Calculated properties

formula	space group	theory	net spin moment [μB per atom]
rhombohedral Ir<sub>3</sub>Sb<sub>2</sub>Te<sub>6</sub>	#148	r2SCAN	0.00
trigonal InZr<sub>2</sub>N<sub>3</sub>	#164	r2SCAN	0.00
tetragonal Ca<sub>3</sub>SnTe<sub>5</sub>	#119	r2SCAN	0.00
tetragonal Tl<sub>2</sub>OsO<sub>6</sub>	#136	r2SCAN	0.00
Mg2GaSbO6	R3	HSE06	0.00
monoclinic Nb<sub>2</sub>SiS<sub>4</sub>F<sub>3</sub>	#8	vdW-DF3-opt2	0.00
monoclinic Co<sub>2</sub>Sn<sub>5</sub>	#15	r2SCAN	0.00
orthorhombic Cs<sub>2</sub>CrO<sub>4</sub>	#62	r²SCAN+U	0.00
rhombohedral Li<sub>3</sub>GeSe<sub>3</sub>	#148	r²SCAN+rVV10	0.00
layered lithium cobalt oxide	-	r2SCAN	0.00
rhombohedral RbBiSe<sub>2</sub>	#166	r²SCAN+rVV10	0.00
tetragonal Sc<sub>5</sub>ON<sub>4</sub>	#87	r2SCAN	0.00
CuCo$_{20}$Ca$_2$B$_6$	Fm$\bar{3}$m, cubic	r2SCAN	0.99
tetragonal Gd<sub>5</sub>IrTe<sub>4</sub>	#87	r²SCAN+rVV10	0.00
triclinic Sr<sub>2</sub>CuO<sub>2</sub>(O<sub>2</sub>)	#2	r²SCAN+U+rVV10	0.00
monoclinic Co<sub>2</sub>SnGe	#14	r2SCAN	0.00